compound, symmetry, case, theory, remark, result
CuSeO₄, C2/c, "point defect Nb_Se, 1 of 6 replaced", DD-r2SCANH, -, cell spin magnetic moment 5 μB; highest spin moment of any atom 0.804 μB
Mg₃SnSTe₃, Cm, -, OFR2, -, effective mass of electrons 0.29 m0
Mo₄S₃Se₃Te₂, Cm, "point defect Va_Mo⁰ (site 1 of 4), 24 atoms/cell", r2SCAN+D3(BJ), -, mean radial displacement of the defect's first coordination shell (positive outward) 0.064 angstrom; max. displacement of host atoms 0.435 angstrom
V3GaC, Cmcm, "(110) surface, 8.5 Å film", r2SCAN+SOC, doubtful: it includes the strain energy of another functional's geometry, specific surface energy 3.0 J m⁻²
LiVF₄, Cmmm, -, WC, -, "isotropic aggregate VP 5.680 km s⁻¹; speed of sound (shear waves, polycrystal) 3.201 km s⁻¹; Debye temperature derived from elastic moduli 478.3 K"
Y2CoAl, P4/mmm, -, GGA-PBEsol, -, lattice parameter a 3.396 angstrom; lattice parameter c 7.112 angstrom
Zr₄CoGa(101), P4/mcc, 6.2 Å thin film, HSE, -, theoretical energy band gap 0.0 eV
TlIO4, I41/a, "(100) surface, 8.8 Å film", r²SCAN, -, E_vac − E_CBM 5.0 eV
Co₃Zn(112̄0), P6̄m2, 5.0 Å thin film, r²SCAN, -, magnetic moment 1.4 Bohr magnetons per atom
Nb2FeGa3, P63/mmc, "(10-10) surface, 4.4 Å film", PET-OMat-S (machine-learned potential), -, specific surface energy 1.5 J m⁻²
PdAu2Al6, C2/m, -, HISS, -, D(E) averaged from about 0.4 eV below to about 0.4 eV above EF 0.272 states/eV per atom
Pb5S3SeTe, Imm2, -, r²SCAN, -, hole conductivity effective mass (directional harmonic mean) 0.133 m0
Co₂AlGe, P4/mmm, -, HSEsol, -, D(E) averaged from about 0.4 eV below to about 0.4 eV above EF 0.240 states/eV per atom
Li2MgGeS4, I-4, -, r2SCANh, -, theoretical largest energy gap near the Fermi level 4.069 eV; theoretical occupied-unoccupied gap 4.069 eV
CaPdAgSi2, I-4m2, "(100) surface, 8.4 Å film", GGA-PBEsol, doubtful, D(E) averaged from about 0.2 eV below to about 0.2 eV above EF 0.504 states/eV per atom
BaBrI, P6̄2m, -, r2SCAN-L, -, E_f -2.4 eV atom⁻¹
Co₃Cu₂NiAl₆, Pm, -, vdW-DF-C09, doubtful: it includes the strain energy of another functional's geometry, formation energy referenced to the P2/m phases of Co₅NiAl₆ and Cu₅NiAl₆ -13.24 meV atom⁻¹
TaWReS₆, Cm, "nanosheet, 3 layers thick", r2SCAN+D3(BJ), doubtful, E_vac − E_CBM 4.5 eV
V₇Ru, I4/mmm, -, AM05, -, D(E) averaged from about 0.2 eV below to about 0.2 eV above EF 1.123 states/eV per atom
LaPdGaAl₂(010), Imm2, 8.7 Å thin film, HSE12s+SOC, -, work function Φ 3.9 eV
BaMg2AuZn, I4mm, "(100) surface, 9.0 Å film", r²SCAN, -, average nearest-neighbor distance 2.843 angstrom; slab thickness d between the centres of the outermost atoms 6.869 angstrom; minimum interatomic distance 2.577 angstrom
Sr3Mg3In8, Immm, -, r²SCAN, -, lattice parameter a 4.888 angstrom; b lattice parameter 10.85 angstrom; lattice parameter c 14.48 angstrom
Ti2In, P63/mmc, "(11-20) surface, 7.0 Å film", HSE, -, D(E) averaged from about 0.2 eV below to about 0.2 eV above EF 0.987 states/eV per atom
Hf₂Zr₂N₃, P1̄, "point defect C_N (next to 2 Hf and 4 Zr), 1 of 12 replaced", r2SCAN+D3(BJ)-ATM, -, D(E) averaged from about 0.4 eV below to about 0.4 eV above EF 0.349 states/eV per atom
NiAs-type IrSn, P6₃/mmc, "point defect Sb_Ir, x_Sb = 16.7%", OFR2, -, D(E) averaged from about 0.4 eV below to about 0.4 eV above EF 0.495 states/eV per atom
L21 FeCo₂Ga, -, "point defect Hf_Ga, 1 of 8 replaced", PBEsol+DMFT, -, maximum long-time d-shell magnetic moment in the paramagnetic phase 2.605 μB; maximum equal-time d-shell moment 2.800 μB
PtNiAgAl₃(112̄0), P3m1, 4.3 Å thin film, r²SCAN, doubtful, D(E) averaged from about 0.2 eV below to about 0.2 eV above EF 0.663 states/eV per atom
Sr₉In₃O₂, P3̄, "point defect Ga_In (site 1 of 2), 1 of 9 replaced", r²SCAN, -, substitutional energy 0.6 eV
PbGe₂F₆(010), C2/m, 10.4 Å thin film, GGA-PBEsol, -, theoretical lowest direct bandgap 3.627 eV
Be3HgTe3S, R3m, -, r²SCAN, -, volume 23 Å³/atom
SrCo2Sb2, I4/mmm, "(101) surface, 4.0 Å film", HSE, doubtful, work function Φ 4.6 eV
Sc5As4Se, C2/m, "Bi substituting for As (site 2 of 2), 1 in 12", AM05, doubtful: it includes the strain energy of another functional's geometry, substitutional energy 2.0 eV